With r²SCAN, we obtain for TaMn<sub>2</sub>S<sub>6</sub> in No. 12 (remark: doubtful: it includes the strain energy of another functional's geometry) an E<sub>f</sub> of -0.92 eV atom⁻¹.
With r2SCAN+D3(BJ), we obtain for B substituting for C in rock-salt ThC in No. 225 (substitution level 1/16) an energy of substitution of 1.16 eV.
With r²SCAN, we obtain for a (100)-oriented surface of In<sub>5</sub>P<sub>2</sub>AsSb<sub>2</sub> in No. 44 (4.4 Å slab) a surface formation energy of 0.44 J/m2.
Calculations on a (110)-oriented surface of ScNbCo<sub>2</sub> in No. 123 (8.6 Å slab) with LDA yield a net magnetic moment μ of 0.00 μB per atom.
With BEEF-vdW, we obtain for a (110) film of MgYPt2 (about 7 Å thick, with In for the outermost Mg) a density of states within about 0.2 eV of the Fermi energy of 0.367 states/eV per atom.
With rVV10, we obtain for a sheet of As in No. 164 (number of layers: 2) a theoretical lowest direct bandgap of 1.280 eV. Experiment gives bulk As (orthorhombic, Cmce) a band gap of 0.3 eV (approximate, electrical gap, conductivity vs temperature).
Calculations on a (11-20)-oriented surface of Co<sub>7</sub>Ni<sub>2</sub> in No. 162 (8.5 Å slab) with r²SCAN yield a surface formation energy of 2.56 J/m2.
With r²SCAN, we obtain for Al substituting for Ga in Ca<sub>2</sub>InGaN<sub>2</sub> in No. 99 (substitution level 1/4) a density of states within about 0.4 eV of the Fermi energy of 0.108 states/eV per atom.